DFT results

The H-Hf pair (H_i–Hf_Al) in wurtzite aluminium nitride in P63mc (charge -1, spin 1/2, about C1 symmetry, nucleus: H with 2 Al at 1.80 to 1.81 Å and 1 Hf at 1.86 Å, part of the defect, 1.86 Å from the atom with the most spin) was studied in r2SCAN on HSE06 geometries, where its A_iso(¹H) equals -2.49 MHz, its ¹H dipolar hyperfine coupling T (A∥ = a_iso + 2T) equals 2.66 MHz and its Voronoi atomic spin population ρ equals 0.003 electrons.

Within DD-PBE0 on HSE06 geometries, the H-N pair (H_i–N_B) in h-boron nitride (at the measured lattice, charge 0, spin 1/2, about Cs symmetry, nucleus: H with 1 N at 1.00 Å, part of the defect, 1.99 Å from the atom with the most spin) is found to have an A_iso(¹H) of 5.89 MHz, a ¹H dipolar hyperfine coupling T (A∥ = a_iso + 2T) of 6.74 MHz and a Voronoi atomic spin population ρ of 0.012 electrons.

The H-Si pair (H_i–Si_Hf) in hafnium(IV) silicate in I41/amd (charge +2, spin 1/2, about C1 symmetry, nucleus: H with 1 O at 0.98 Å, part of the defect, 2.79 Å from the atom with the most spin) was studied in hybrid DFT (HSE06), where its A_iso(¹H) equals 0.08 MHz, its ¹H dipolar hyperfine coupling T (A∥ = a_iso + 2T) equals 2.70 MHz and its Voronoi atomic spin population ρ equals -0.001 electrons.

Within hybrid DFT (HSE06), the H-Sr pair (H_i–Sr_Hf) in ordered Hf0.5Zr0.5O2 in Pc (polar orthorhombic phase, Hf and Zr in alternate (001) planes, charge 0, spin 1/2, about C1 symmetry, nucleus: H with 1 O at 0.97 Å, 1 Zr at 2.42 Å, 1 Hf at 2.43 Å and 1 Sr at 2.81 Å, part of the defect, 3.95 Å from the atom with the most spin) (remark: this charge is never the stable one) is found to have an A_iso(¹H) of -0.04 MHz, a ¹H dipolar hyperfine coupling T (A∥ = a_iso + 2T) of 0.93 MHz and a Voronoi atomic spin population ρ of 0.000 electrons.

Al on Y's site next to interstitial H in cubic Y2O3 in Ia-3 (charge +2, spin 1/2, on the Y site with 6 O at a mean 2.28 Å, about C1 symmetry, nucleus: H with 1 O at 0.98 Å and 2 Y at 2.74 Å, part of the defect, 3.6 Å from the atom with the most spin) was studied in hybrid DFT (HSE06), where its A_iso(¹H) equals -0.33 MHz, its ¹H dipolar hyperfine coupling T (A∥ = a_iso + 2T) equals 1.54 MHz and its Voronoi atomic spin population ρ equals 0.000 electrons.

The H-Sr pair (H_i–Sr_Hf) in baddeleyite-type hafnium(IV) oxide (charge 0, spin 1/2, about C1 symmetry, nucleus: H with 1 O at 0.97 Å, 1 Hf at 2.36 Å and 1 Sr at 2.75 Å, part of the defect, 3.88 Å from the atom with the most spin) was studied in PBEsol on HSE06 geometries (remark: this charge is never the stable one), where its A_iso(¹H) equals 0.01 MHz, its ¹H dipolar hyperfine coupling T (A∥ = a_iso + 2T) equals 0.88 MHz and its Voronoi atomic spin population ρ equals 0.000 electrons.

Within PBEsol on HSE06 geometries, the H-Mg pair (H_i–Mg_Zr) in m-zirconium(IV) oxide (charge 0, spin 1/2, about C1 symmetry, nucleus: H with 1 O at 0.99 Å, 1 Mg at 2.12 Å and 1 Zr at 2.50 Å, part of the defect, 2.94 Å from the atom with the most spin) (remark: this charge is never the stable one) is found to have an A_iso(¹H) of -0.73 MHz, a ¹H dipolar hyperfine coupling T (A∥ = a_iso + 2T) of 1.89 MHz and a Voronoi atomic spin population ρ of 0.000 electrons.

Within PBEsol on HSE06 geometries, C on Si's site next to interstitial H in 3C-SiC in F-43m (3C polytype, charge 0, spin 1/2, about C3v symmetry, nucleus: H with 1 C at 1.09 Å, part of the defect, 1.65 Å from the atom with the most spin) is found to have an A_iso(¹H) of -6.92 MHz, a ¹H dipolar hyperfine coupling T (A∥ = a_iso + 2T) of 11.0 MHz and a Voronoi atomic spin population ρ of 0.027 electrons.

The H-Be pair (H_i–Be_C) in diamond (carbon) (charge 0, spin 1/2, about Cs symmetry, nucleus: H with 1 C at 1.10 Å and 1 Be at 1.25 Å, part of the defect, 1.65 Å from the atom with the most spin) was studied in r2SCAN on HSE06 geometries (remark: probably depends on the cell's size), where its A_iso(¹H) equals -16.2 MHz, its ¹H dipolar hyperfine coupling T (A∥ = a_iso + 2T) equals 11.8 MHz and its Voronoi atomic spin population ρ equals 0.022 electrons.

The H-F pair (H_i–F_O) in θ-aluminum(III) oxide (charge +1, spin 1/2, on the O site with 3 Al at a mean 1.83 Å, about C1 symmetry, nucleus: H with 1 O at 1.44 Å, part of the defect and with the most spin) was studied in r2SCAN on HSE06 geometries (remark: this charge is never the stable one), where its A_iso(¹H) equals 820 MHz, its ¹H dipolar hyperfine coupling T (A∥ = a_iso + 2T) equals 11.9 MHz and its Voronoi atomic spin population ρ equals 0.502 electrons.

The H-Mg pair (H_i–Mg_Ga) in zinc-blende gallium monophosphide in F-43m (charge -1, spin 1/2, about Cs symmetry, nucleus: H with 1 P at 1.55 Å and 1 Mg at 2.13 Å, part of the defect, 3.99 Å from the atom with the most spin) was studied in hybrid DFT (HSE06) (remark: this charge is never the stable one), where its A_iso(¹H) equals 395 MHz, its ¹H dipolar hyperfine coupling T (A∥ = a_iso + 2T) equals 0.63 MHz, its Voronoi atomic spin population ρ equals 0.213 electrons and its site-projected net spin of s character (PAW sphere) equals 0.101 electrons.

The H-Mg pair (H_i–Mg_Ga) in ZB gallium monoarsenide (charge -1, spin 1/2, about Cs symmetry, nucleus: H with 1 As at 1.71 Å and 1 Mg at 2.08 Å, part of the defect and with the most spin) was studied in DD-PBE0 on HSE06 geometries (remark: this charge is never the stable one; not fully relaxed), where its A_iso(¹H) equals 365 MHz, its ¹H dipolar hyperfine coupling T (A∥ = a_iso + 2T) equals -0.70 MHz and its Voronoi atomic spin population ρ equals 0.208 electrons.